Calculated properties

Within r2SCAN+rVV10, Zr2Te4O11Cl2 (P-1) is found to have a C44 of 22.1 GPa, a C55 of 38.4 GPa, a C66 of 30.0 GPa, a C14 of 5.1 GPa, a C15 of 8.0 GPa and a C16 of -12.8 GPa.
strontium tellurate (No. 60) was studied in DFT (r2SCAN), where its C11 equals 107 GPa, its C12 equals 59.3 GPa, its C13 equals 53.8 GPa, its C22 equals 154 GPa, its C23 equals 58.7 GPa and its C33 equals 156 GPa.
Within r2SCAN+rVV10, C₁₆H₁₂Mn₃N₂O₁₆ (No. 2) is found to have a C44 of 35.1 GPa, a C55 of 7.4 GPa, a C66 of 12.2 GPa, a C14 of 2.9 GPa, a C15 of -2.0 GPa and a C16 of 0.8 GPa.
Within DFT (r2SCAN), Rb₂AgLuF₆ (No. 87) is found to have a C11 of 55.3 GPa, a C12 of 35.5 GPa, a C13 of 39.2 GPa, a C33 of 73.6 GPa, a C44 of 2.9 GPa and a C66 of 15.0 GPa.
Ba₂VO₂F₅ (No. 2) was studied in DFT (r2SCAN), where its C45 equals 0.7 GPa, its C46 equals -3.2 GPa and its C56 equals 1.6 GPa.
Y₉Al₃N₂ (No. 164) was studied in DFT (r2SCAN), where its C11 equals 141 GPa, its C12 equals 38.3 GPa, its C13 equals 33.6 GPa, its C33 equals 146 GPa, its C44 equals 43.8 GPa and its C14 equals -5.6 GPa.
RbSrNbS₄ (No. 11) was studied in r2SCAN+rVV10 (remark: elastically unstable), where its C46 equals -3.9 GPa.
Within DFT (r2SCAN), NbW₂ (No. 69) is found to have a C44 of 141 GPa, a C55 of 103 GPa and a C66 of 92.4 GPa.
Within DFT (r2SCAN), domeykite (tricopper arsenide) is found to have a C11 of 158 GPa, a C12 of 90.5 GPa and a C44 of 48.7 GPa.
SrAuGa₂Ge (No. 44) was studied in DFT (r2SCAN), where its C11 equals 82.7 GPa, its C12 equals 50.8 GPa, its C13 equals 70.2 GPa, its C22 equals 92.3 GPa, its C23 equals 49.7 GPa and its C33 equals 102 GPa.
Within DFT (r2SCAN), MnIr4Al3 (I4/mmm) is found to have a C11 of 428 GPa, a C12 of 134 GPa, a C13 of 170 GPa, a C33 of 386 GPa, a C44 of 149 GPa and a C66 of 114 GPa.
Within DFT (r2SCAN), Gd₂CoSi₂ (No. 12) is found to have a C46 of 4.2 GPa.
Within DFT (r2SCAN), B₈O (No. 8) is found to have a C11 of 486 GPa, a C12 of 74.2 GPa, a C13 of 51.5 GPa, a C22 of 519 GPa, a C23 of 87.9 GPa and a C33 of 515 GPa.
Within DFT (r2SCAN), La₂PdO₅ (No. 87) is found to have a C16 of -12.7 GPa.
La₄CoCu (No. 11) was studied in DFT (r2SCAN), where its C11 equals 42.4 GPa, its C12 equals 20.4 GPa, its C13 equals 28.8 GPa, its C22 equals 49.7 GPa, its C23 equals 23.7 GPa and its C33 equals 73.0 GPa.
Within DFT (r2SCAN), LaCoGa₂ (No. 63) is found to have a C11 of 160 GPa, a C12 of 72.3 GPa, a C13 of 93.3 GPa, a C22 of 70.4 GPa, a C23 of 66.9 GPa and a C33 of 113 GPa.
Within r2SCAN+rVV10, BaSrTiS₄ (No. 11) is found to have a C46 of -6.2 GPa.
Sc₃Pt₂In₃ (No. 189) was studied in DFT (r2SCAN), where its C11 equals 174 GPa, its C12 equals 81.5 GPa, its C13 equals 75.4 GPa, its C33 equals 125 GPa and its C44 equals 57.0 GPa.
Zr₁₀CrSb₅ (No. 97) was studied in DFT (r2SCAN), where its C11 equals 218 GPa, its C12 equals 89.7 GPa, its C13 equals 61.1 GPa, its C33 equals 184 GPa, its C44 equals 41.5 GPa and its C66 equals 78.7 GPa.
Sb₄O₅F₂ (No. 14) was studied in r2SCAN+rVV10, where its C46 equals 0.8 GPa.
MnFe(BO₃)₂ (No. 2) was studied in r2SCAN+U, where its C45 equals -3.2 GPa, its C46 equals -2.1 GPa and its C56 equals -21.7 GPa.
Ba₃AuZn (No. 11) was studied in DFT (r2SCAN), where its C44 equals 9.2 GPa, its C55 equals 9.7 GPa, its C66 equals 7.3 GPa, its C15 equals 2.5 GPa, its C25 equals 1.4 GPa and its C35 equals -2.8 GPa.
AgBiSn₂S₄ (No. 10) was studied in DFT (r2SCAN), where its C11 equals 99.8 GPa, its C12 equals 45.6 GPa, its C13 equals 50.3 GPa, its C22 equals 94.2 GPa, its C23 equals 51.8 GPa and its C33 equals 85.2 GPa.
Within DFT (r2SCAN), NpFe₂Ge₂ (No. 12) is found to have a C44 of 77.8 GPa, a C55 of 66.7 GPa, a C66 of 62.6 GPa, a C15 of -4.7 GPa, a C25 of -7.7 GPa and a C35 of 13.5 GPa.
VCuSb (P4/nmm) was studied in DFT (r2SCAN), where its C11 equals 129 GPa, its C12 equals 76.8 GPa, its C13 equals 57.8 GPa, its C33 equals 196 GPa, its C44 equals 56.1 GPa and its C66 equals 56.3 GPa.
PtCu₄Zn₄ (No. 139) was studied in DFT (r2SCAN), where its C11 equals 228 GPa, its C12 equals 78.9 GPa, its C13 equals 136 GPa, its C33 equals 173 GPa, its C44 equals 73.7 GPa and its C66 equals 16.4 GPa.
Within r2SCAN+U+rVV10, cesium chromium tribromide (No. 15) is found to have a C11 of 33.4 GPa, a C12 of 12.5 GPa, a C13 of 7.6 GPa, a C22 of 35.3 GPa, a C23 of 7.6 GPa and a C33 of 36.9 GPa.
Within DFT (r2SCAN), ZrTi₂Al (No. 63) is found to have a C44 of 61.9 GPa, a C55 of 62.4 GPa and a C66 of 55.2 GPa.
Within DFT (r2SCAN), NdNiGe₃ (No. 65) is found to have a C11 of 192 GPa, a C12 of 58.7 GPa, a C13 of 47.4 GPa, a C22 of 251 GPa, a C23 of 52.4 GPa and a C33 of 176 GPa.
SrRhZn₂ (No. 63) was studied in DFT (r2SCAN), where its C44 equals 16.3 GPa, its C55 equals 35.4 GPa and its C66 equals 17.1 GPa.
Within DFT (r2SCAN), Ti₃Te (No. 221) is found to have a C11 of 119 GPa, a C12 of 107 GPa and a C44 of 88.0 GPa.
Within DFT (r2SCAN), titanium diantimonide (No. 140) is found to have a C11 of 203 GPa, a C12 of 39.4 GPa, a C13 of 57.6 GPa, a C33 of 141 GPa, a C44 of 44.3 GPa and a C66 of 65.6 GPa.